Computed values

1. TiTaRu2 (space group P4/mmm), substitutional niobium on the titanium site, on 1 of 8 sublattice sites: GGA-PBEsol DOS within ~0.4 eV of EF 0.931 states/eV per atom
2. MnCoP (space group Pnma): GGA-PBEsol DOS within ~0.4 eV of EF 0.538 states/eV per atom, spin polarization around the Fermi energy -14.76 %, maximum local spin moment 2.476 Bohr magnetons
3. Heusler TiFe2Sn (space group Fm-3m): r2SCAN meta-GGA DOS within ~0.4 eV of EF 0.272 states/eV per atom
4. Si2GeSn (space group P3m1), P substituting for Ge, 1 in 9: GGA-PBEsol DOS within ~0.4 eV of EF 0.177 states/eV per atom
5. WMoTe4 (space group Pm): DFT-LDA DOS within ~0.4 eV of EF 0.339 states/eV per atom
6. Hf8C5 (space group R-3m), neutral C vacancy (site 3 of 3), 26-atom cell: GGA-PBEsol DOS within ~0.4 eV of EF 0.447 states/eV per atom
7. Zr2CSi (space group Pmc2_1): r2SCAN meta-GGA DOS within ~0.4 eV of EF 0.283 states/eV per atom
8. 1T-titanium ditelluride (space group P-3m1), substitutional bismuth on the tellurium site, 12.5% Bi-doped, under -1.6% (0001) epitaxial strain: rev-vdW-DF2 DOS within ~0.4 eV of EF 0.588 states/eV per atom